First-principles data

ordered Ba0.5Sr0.5Se0.5S0.5(10-14) surface [R3m], top layer BaSrSeS, then BaSrSeS, from the bulk band edges / r2SCAN+rVV10 / electron affinity: 2.2 eV
ordered PbZr0.5Ti0.5O3(010) surface [Cm], top layer half a layer of O, then Pb2ZrTiO2, from the bulk band edges / DFT-r2SCAN / electron affinity: 3.2 eV
Sr2AgAuO4(110) surface [C2/m], top layer half a layer of SrAg, then O, from the bulk band edges / DFT-r2SCAN / electron affinity: 0.9 eV
clinopyroxene SrCoGe2O6(110) surface, top layer O, then CoO, from the bulk band edges / r2SCAN+U / electron affinity: 3.8 eV
wurtzite-kesterite CZSiS(010) surface, top layer CuZnS2, then SiS, from the bulk band edges / DFT-HSE06 / electron affinity: 3.0 eV
anhydrous thallium alum (TlAl(SO4)2) [P-3m1], (01-14) face, top layer 2 O, then O, from the bulk band edges / DFT-r2SCAN / electron affinity: 1.4 eV
lead monoselenide (PbSe) [P6_3mc], (10-10) face, top layer Se, then 2 Pb, from the bulk band edges / DFT-HSE06 / electron affinity: 4.3 eV [observed: PbSe (Fm-3m): electron affinity = 4.2 eV]
LaMoO4(100) surface [Cmcm], top layer LaMoO4, then LaMoO4, from the bulk band edges / DFT-HSE06 / electron affinity: 3.0 eV